When Ru(tmm)(CO)3 adsorbed on Ru(0001) precovered with 7.5 H per nm² (1.59 nm² cell, tmm: trimethylenemethane) is calculated with rev-vdW-DF2 (remark: an adsorbed state may be short-lived), the net Bader charge of the adsorbate is -0.74 e, the adsorption-induced work function change is -0.31 eV and the harmonic ν_max of the adsorbate is 3115 cm-1.
We ran rev-vdW-DF2 on Mo(cyclo[CCHCHCHCH])(CH2CHCH2)(CO)2 adsorbed on Mo(110) and found that its net Bader charge of the adsorbate is -2.97 e, its adsorption-induced work function change at a coverage of one adsorbate per 1.75 nm² is -0.48 eV and its harmonic ν_max of the adsorbate is 3116 cm-1.